Simulation summary

| Crystal | Space group | Functional | Average Gd-site bond length (8 nearest neighbors) [angstrom] |
|---|---|---|---|
| monoclinic SrGdO4 | #8 | PBEsol | 2.451 |